Computed values

| formula | symmetry | case | functional | remark | energy of the lowest plasmon for the best-conducting or the mean polarisation [eV] |
|---|---|---|---|---|---|
| HfNi12Zn3 | Im-3m | wavelength: 633, thickness: 10 | PBEsol, for the best-conducting or the mean polarisation | above a zero of ε1 at 1.18 eV that is too damped to count | 11.91 |
| ScRu2B3 | Cmcm | - | r2SCAN, for the best-conducting or the mean polarisation | above a zero of ε1 at 0.46 eV that is too damped to count | 23.84 |
| La2YIr | Pnma | - | r2SCAN, for the best-conducting or the mean polarisation | - | 10.99 |
| Ni4GeSi3 | P21/m | - | r2SCAN, for the best-conducting or the mean polarisation | above a zero of ε1 at 1.25 eV that is too damped to count | 20.50 |
| MnNi5As | P4/mmm | - | r2SCAN, for the best-conducting or the mean polarisation | above a zero of ε1 at 0.79 eV that is too damped to count | 13.33 |
| C14 Laves phase LuRe2 | - | - | r2SCAN, for the best-conducting or the mean polarisation | above a zero of ε1 at 1.00 eV that is too damped to count | 19.04 |
| Nb2Te | P4/nmm | - | r2SCAN, for the best-conducting or the mean polarisation | above a zero of ε1 at 0.55 eV that is too damped to count | 19.67 |
| TiTa6Mo5 | Cmmm | - | r2SCAN+rVV10, for the best-conducting or the mean polarisation | above a zero of ε1 at 2.21 eV that is too damped to count | 11.46 |
| BaCu4O4 | P4/nbm | - | r2SCAN, for the best-conducting or the mean polarisation | above a zero of ε1 at 0.64 eV that is too damped to count | 20.54 |
| ScPdZn | Cmcm | - | r2SCAN, for the best-conducting or the mean polarisation | above a zero of ε1 at 2.30 eV that is too damped to count | 12.51 |
| HgSn2As2 | R-3m | - | r2SCAN+rVV10, for the best-conducting or the mean polarisation | above a zero of ε1 at 1.38 eV that is too damped to count | 13.86 |
| TmIr3B2 | P6/mmm | - | r2SCAN, for the best-conducting or the mean polarisation | above a zero of ε1 at 2.89 eV that is too damped to count | 10.94 |